Computed values

amorphous SiO$_2$ with 4.1×10¹⁴ OH/cm², reaction [CH3O3S]* + HfCl4 → Cl* + [CH3O3S]HfCl3 at a full inhibitor layer of methanesulfonic acid (bound by MeSO3H + OH* → CH3SO3* + H2O; 3.4 per nm²), 1.45 nm² supercell, gas pressure 10 Pa
functional: transition-state theory on r²SCAN+rVV10
remark: not checked against measurements; one patch of a glass that a learned potential made; the slab has a lower form; with estimated vibrations
Arrhenius activation energy for reaction from the adsorbed state (250 °C): 1.38 eV
log₁₀ of the Arrhenius prefactor for the surface reaction starting from the adsorbed state, in s⁻¹, at 250 °C: 13.1
log10 of the first-order rate constant for reaction of the adsorbed species, in s⁻¹, at 250 °C: -0.2
log10(k_−1/s⁻¹) for the reverse step at 250 °C: 4.6
activation energy from the local Arrhenius slope for gaseous product desorption at 250 °C: 1.21 eV
log10 of the pre-exponential of the product desorption step in s⁻¹ at 250 °C: 20.3

amorphous Si3N4 with 4.3 NH2 and 4.3 NH per nm², reaction N-H* + MoO2Cl2 → N-MoO2Cl* + HCl at a full inhibitor layer of phenol (bound by phenol → C6H5O* + H*; 1.7 per nm²), 1.16 nm² cell, gas at 10 Pa
functional: transition-state theory on r²SCAN+rVV10
remark: not checked against measurements; its edge-sharing tetrahedra may be unusually reactive; one patch of a glass that a learned potential made; the slab has a lower form; with estimated vibrations
Arrhenius activation energy for reaction from the adsorbed state (400 °C): 1.25 eV
log₁₀ of the Arrhenius prefactor for the surface reaction starting from the adsorbed state, in s⁻¹, at 400 °C: 13.2
log10 of the first-order rate constant for reaction of the adsorbed species, in s⁻¹, at 400 °C: 3.8
log10(k_−1/s⁻¹) for the reverse step at 400 °C: 10.6
activation energy from the local Arrhenius slope for gaseous product desorption at 400 °C: 0.46 eV
log10 of the pre-exponential of the product desorption step in s⁻¹ at 400 °C: 15.2

bare W(110) slab, reaction Mo(C6H6)2 → C12H11Mo* + H* (by C-H scission) at a full inhibitor layer of butanethiol (bound by BuSH → C4H9* + S* + ½ H2; 2.7 per nm²), less one molecule per cell,, 1.48 nm² supercell, gas pressure 10 Pa
functional: transition-state theory on r²SCAN+rVV10
remark: not checked against measurements; a higher saddle may lie on the way; a spectator ligand has slipped on or left its metal; an unconfirmed saddle; the inhibitors move aside, over an unknown barrier; with estimated vibrations
Arrhenius activation energy for reaction from the adsorbed state (250 °C): 0.52 eV
log₁₀ of the Arrhenius prefactor for the surface reaction starting from the adsorbed state, in s⁻¹, at 250 °C: 13.1
log10 of the first-order rate constant for reaction of the adsorbed species, in s⁻¹, at 250 °C: 8.1

amorphous Al$_2$O$_3$ with 7.2×10¹⁴ OH/cm², reaction [C4H10O3P]* + Ru(tmm)(CO)3 → [C4H10O3P]Ru(tmm)(CO)2* + CO (Ru(tmm)(CO)3 = tricarbonyl(trimethylenemethane)ruthenium) at a full inhibitor layer of butylphosphonic acid (bound by BuPO3H2 + OH* → PC4H10O3* + H2O; 5.4 per nm²), less one molecule per cell,, 1.11 nm² supercell, gas pressure 10 Pa
functional: transition-state theory on ωB97M-V//r²SCAN+rVV10
remark: not checked against measurements; one patch of a glass that a learned potential made; the reference layer relaxed to a lower form; the slab has a lower form; with estimated vibrations
Arrhenius activation energy for reaction from the adsorbed state (250 °C): 1.47 eV
log10 of the first-order rate constant for reaction of the adsorbed species, in s⁻¹, at 250 °C: -2.2
log10(k_−1/s⁻¹) for the reverse step at 250 °C: 9.7
activation energy from the local Arrhenius slope for gaseous product desorption at 250 °C: 0.30 eV
log10 k$_{des}$ (k$_{des}$ in s⁻¹) for the gaseous product at 250 °C: 12.2
log10 of the reactive sticking probability at 250 °C: -14.6

amorphous HfO$_2$ with 6.7×10¹⁴ OH/cm², reaction O-H* + HfCl4 → O-HfCl3* + HCl at a full inhibitor layer of pyrrole (bound by pyrrole + OH* → C4H4N* + H2O; 3.3 per nm²), less one molecule per cell,, 1.19 nm² supercell, gas pressure 10 Pa
functional: transition-state theory on ωB97M-V//r²SCAN+rVV10
remark: not checked against measurements; one patch of a glass that a learned potential made; with estimated vibrations
Arrhenius activation energy for reaction from the adsorbed state (250 °C): 1.59 eV
log10 of the first-order rate constant for reaction of the adsorbed species, in s⁻¹, at 250 °C: -2.2
log10(k_−1/s⁻¹) for the reverse step at 250 °C: 10.4
log10 of the reactive sticking probability at 250 °C: 0.0

bare Cu(111) slab, reaction MeSH → SMe* + H* (by S-H scission; MeSH = methanethiol), 0.88 nm² supercell, gas pressure 10 Pa
functional: transition-state theory on optB88-vdW//r²SCAN+rVV10
remark: r2SCAN+rVV10 missed its lab check on sticking probabilities
Arrhenius activation energy for reaction from the adsorbed state (250 °C): 0.44 eV
log10 of the first-order rate constant for reaction of the adsorbed species, in s⁻¹, at 250 °C: 8.8
log10(k_−1/s⁻¹) for the reverse step at 250 °C: 4.5
log10 of the reactive sticking probability at 250 °C: -1.3

bare Ru(0001), reaction Ru(tmm)(CO)3 → C7H5O3Ru* + H* (by C-H scission; Ru(tmm)(CO)3 = tricarbonyl(trimethylenemethane)ruthenium) at a full inhibitor layer of ethanethiol (bound by EtSH → C2H5S* + ½ H2; 6.3 per nm²), less one molecule per cell,, 1.57 nm² cell, gas at 10 Pa
functional: transition-state theory on optB88-vdW//r²SCAN+rVV10
remark: not checked against measurements; an unconfirmed saddle; the inhibitors move aside, over an unknown barrier; with estimated vibrations
Arrhenius activation energy for reaction from the adsorbed state (250 °C): 2.04 eV
log10 of the first-order rate constant for reaction of the adsorbed species, in s⁻¹, at 250 °C: -7.2
log10(k_−1/s⁻¹) for the reverse step at 250 °C: 2.9
log10 of the reactive sticking probability at 250 °C: -20.7